Crystal, Symmetry, Case, Functional, Remark, Result
AlGa3P2As2, "Pm, no. 6", "neutral V_Ga defect (site 1 of 3), 32-atom cell", HSE06 hybrid DFT, doubtful, net spin moment of the cell 1 μB
AlCa3Na3Sb4, "P63mc, no. 186", "Lu_Ca defect, 1 in 12", DD-r²SCANH, doubtful, net spin moment of the cell 1 μB
ZrSHBr, -, "neutral S_Br defect in a sheet, 48-atom cell", HSE06 hybrid DFT, -, net spin moment of the cell 1 μB; largest spin moment on one atom 0.057 μB
Ga3In2ScN6, "P3m1, no. 156", "C_N defect (next to 3 Ga and 1 Sc), 1 in 24", EV93, -, net spin moment of the cell 0.984 μB; largest spin moment on one atom 0.328 μB
cadmium metatitanate, "Pmc21, no. 26", "neutral V_Ti defect, 40-atom cell", DFT-LDA, -, net spin moment of the cell 4.001 μB; largest spin moment on one atom 0.640 μB
TiHf2Pb3O9, "P3m1, no. 156", "vanadium incorporated on the hafnium sublattice (site 1 of 2), 1 in 4", PBEsol+SOC, -, "net spin moment of the cell 0.999 μB; largest spin moment on one atom 0.898 μB; largest orbital moment on one atom, in size 0.012 μB"
Mg2ZnO3, P42/mmc, "Li substituting for Zn, 1 in 4", DFT-LDA, -, net spin moment of the cell 0.999 μB; largest spin moment on one atom 0.133 μB
silicon(IV) oxide, "C2/m, no. 12", "N_O defect (site 2 of 8), 1 in 24", r2SCAN meta-GGA, -, net spin moment of the cell 1 μB; largest spin moment on one atom 0.609 μB
zincblende beryllium monosulfide, -, "Sb_Be defect, 1 in 16", DSH, doubtful, net spin moment of the cell 0.250 μB; largest spin moment on one atom 0.106 μB
dirubidium manganese tetrachloride, "I4/mmm, no. 139", "O_Cl defect (next to 1 Mn), 1 in 16", DFT (PBEsol), -, net spin moment of the cell 1 μB; largest spin moment on one atom 4.311 μB
CsYIn2Cl6, R3, "neutral Y-on-In antisite (site 2 of 2), 30-atom cell", BLYP, -, net spin moment of the cell 1.903 μB; largest spin moment on one atom 0.632 μB
cubic magnesium dioxide, -, "Br_O defect, 1 in 32", PBEsol+SOC, -, "net spin moment of the cell 0.998 μB; largest spin moment on one atom 0.471 μB; largest orbital moment on one atom, in size 0.000 μB"
aluminium oxide, "Pbcn, no. 60", "Ge_Al defect, 1 in 16", DFT-LDA, -, net spin moment of the cell 0.976 μB; largest spin moment on one atom 0.340 μB
barium zirconium oxide, "Imma, no. 74", "Ta_Zr defect, 1 in 8", HSE06 hybrid DFT, doubtful, net spin moment of the cell 0.000 μB; largest spin moment on one atom 0.000 μB
Y2I3, "C2/m, no. 12", "Zr_Y defect (9-fold site), 1 in 12", rVV10, -, net spin moment of the cell 1 μB; largest spin moment on one atom 0.666 μB
PbCo2F6, P-31m, "neutral Pb-on-Co antisite, 27-atom cell", HSE06 hybrid DFT, -, net spin moment of the cell 15 μB; largest spin moment on one atom 2.764 μB